Computed values

## clean AlN(10-10) slab, Hf atom (in C9H17HfN2; bonded to 2 N and 5 C, and to 2 N of the surface) of reacted HfCp(NMe2)3 (split into C9H17HfN2 (on Al and N) and C2H6N (on Al)), areal coverage of 0.59 per square nanometer
r2SCAN+rVV10 results
remark: other products may be lower
shortest Hf–N bond: 2.34 Å
largest bond length d(Hf–N): 2.36 Å
shortest Hf–C bond: 2.46 Å
largest bond length d(Hf–C): 2.59 Å
distance from Hf to the nearest surface N atom: 2.15 Å
longest Hf–N bond length to the surface: 2.23 Å

## a-InGaZnO₄ with OH coverage of 6.9 nm⁻², Hf atom (in C12H33HfN4; bonded to 4 N, and to 2 O of the surface) of reacted Hf(NEtMe)4 (turned into C12H33HfN4 (with H from the slab, on Ga and O)), areal coverage of 0.43 per square nanometer
r2SCAN+rVV10 results
remark: one small patch, and a learned potential made the glass; the surface is metastable, as it has a lower form; other products may be lower
shortest Hf–N bond: 2.07 Å
largest bond length d(Hf–N): 2.42 Å
distance from Hf to the nearest surface O atom: 2.09 Å
longest Hf–O bond length to the surface: 2.11 Å
vertical position with respect to the top non-H surface atom prior to adsorption: 1.2 Å